Computed values

| compound | case | theory | Mn self-force constant along the softest principal axis [eV/Å²] | on-site force constant of Mn along the intermediate principal axis [eV/Å²] | maximum principal value of the onsite force-constant tensor Φii of the manganese atom [eV/Å²] |
|---|---|---|---|---|---|
| 4H-SiC | Mn on C's site, 4H polytype, quasi-cubic (k) C site, charge +1, 2 unpaired electrons, Mn relaxed off the site, like an interstitial beside a vacancy | r2SCAN | 9.3 | 24.6 | 24.7 |